Calculations on the Nb_Ti defect in Li3TlTiS4 (space group P-43m) (at the allowed chemical potentials that minimize its formation energy) with r2SCAN+rVV10 with HSE06 band edges yield a formation energy ΔEf with the Fermi level at the center of the bandgap of 0.60 eV. Calculations on Li on Zn's site in MgZnSe2 (space group P-4m2) with r2SCAN+rVV10 with HSE06 band edges (remark: further charges may be stable) yield a transition level ε(0/-) measured from the VBM of 0.53 eV and a transition level ε(0/-) measured down from the CBM of 2.41 eV. Calculations on the Sn_In defect in InGa2As3 (space group Cc) (at the allowed chemical potentials that minimize its formation energy) with r2SCAN+rVV10 with HSE06 band edges yield a formation energy at the VBM for charge state +1 of -0.46 eV and a formation energy at the VBM for charge state 0 of 0.54 eV. With r2SCAN+rVV10, we obtain for the V_Ga^× defect in Ga4AlSb5 (space group R3m) (Wyckoff 3a, (x, y, z) = (0, 0, 0.6), Ga-rich chemical potentials) a formation enthalpy of 2.23 eV. Calculations on a (11-20) slab of rhombohedral Co3B7O13Cl boracite (terminated by half a plane of O over B (out of B2O2), O, half a plane of Co2O2, half a plane of B, half a plane of Co2O2, O, BO2 (out of B2O2), half a plane of O and 4 O) with r2SCAN+U yield an average surface energy of the two slab faces of 1.11 J/m^2, a position of filled surface states above the valence band edge of 0.68 eV, an offset of the empty surface band minimum below the bulk CBM of 0.84 eV and a mean direction-averaged surface stress (tensile positive) of 0.2 N/m. With r²SCAN, we obtain for the (001) surface of MgZrNi2Bi2 (space group I-42d) (ending in half a plane of Ni over MgZrBi2, from the bulk band edges) a valence band maximum below the vacuum level of 3.70 eV. Calculations on a (11-23) slab of Ti9O2N4 (space group P-3c1) (terminated by half a plane of O2N4 over 9 Ti) with r²SCAN yield a mean tensile surface stress (τ11 + τ22)/2 of 1.0 N/m. Calculations on interstitial Sb in Li3SmSb2 (space group P-3m1) with r2SCAN with HSE06 band edges (remark: further charges may be stable; 4f levels left out) yield a transition level ε(0/-) measured from the VBM of 0.00 eV and a transition level ε(0/-) measured down from the CBM of 0.07 eV. With r2SCAN with HSE06 band edges, we obtain for the V_As defect in Sr3Mg2Cu2As4 (space group P-3m1) (2d (1/3, 2/3, z) with z = 0.61) a N_unpaired (q = +1) of 0.00 and a N_unpaired (q = 0) of 1. Calculations on Sc5SbSe5 (space group C2/m) with r²SCAN yield a dNN(Sc–Se) of 2.68 Å and a dNN(Sc–Sb) of 2.77 Å. With r2SCAN+rVV10 with HSE06 band edges, we obtain for the Na_i defect in CsNaTe (space group P4/nmm) (at the allowed chemical potentials that minimize its formation energy) a formation energy ΔEf with the Fermi level at the center of the bandgap of 0.19 eV. With r2SCAN+rVV10, we obtain for a (211) slab of Y4Sb3 (space group I-43d) (terminated by Y over Y and Sb and, on the other side, terminated by Y over Sb) an average surface energy of the two slab faces of 1.17 J/m^2 and a mean direction-averaged surface stress (tensile positive) of 0.5 N/m. With r²SCAN, we obtain for the V_Mo^× defect in beta-MoB (space group Cmcm) (Mo-rich chemical potentials) an energy of formation with atoms fixed at their unrelaxed positions of 2.39 eV and a change in net magnetic moment of 0.0 μ_B. With r²SCAN, we obtain for the (11-20) surface of 10H-SiC (space group P3m1) (ending in SiC over SiC) a position of filled surface states above the valence band edge of 0.41 eV, an offset of the empty surface band minimum below the bulk CBM of 0.83 eV and a mean tensile surface stress (τ11 + τ22)/2 of -1.2 N/m. Calculations on the dilute Zr_Ti defect in Ti6C2O (space group P42/mnm) with r²SCAN yield an enthalpy of dissolution per solute atom at saturation of 0.57 eV and a volume change of the host lattice of 6.1 Å³ per solute atom. With r2SCAN+rVV10 with HSE06 band edges, we obtain for the Al_Te defect in beta-TeO2 (at the allowed chemical potentials that minimize its formation energy) (remark: further charges may be stable) a formation energy ΔEf with the Fermi level at the center of the bandgap of 1.88 eV.